{"compound": "orthorhombic Mo6Ta5Hf(001) slab", "space_group": "No. 71", "system": "6.8 Å slab", "method": "r2SCAN", "average nearest-neighbor distance [Å]": 2.762, "film thickness measured between the outermost atomic centers [Å]": 4.613, "closest atom–atom distance [Å]": 2.731}
{"compound": "Nb2Sn", "space_group": "I4/mmm", "system": "(001) surface, 9.1 Å film", "method": "r2SCAN", "average nearest-neighbor distance [Å]": 2.753, "film thickness measured between the outermost atomic centers [Å]": 7.071, "closest atom–atom distance [Å]": 2.718}
{"compound": "monoclinic Cr2Y2C3(010) slab", "space_group": "No. 12", "system": "5.0 Å slab", "method": "r2SCAN", "average nearest-neighbor distance [Å]": 2.035, "film thickness measured between the outermost atomic centers [Å]": 3.666, "closest atom–atom distance [Å]": 1.804}
{"compound": "CoPt3Cu2", "space_group": "Pmm2", "system": "(110) surface, 4.3 Å film", "method": "PBEsol", "average nearest-neighbor distance [Å]": 2.528, "film thickness measured between the outermost atomic centers [Å]": 2.307, "closest atom–atom distance [Å]": 2.356}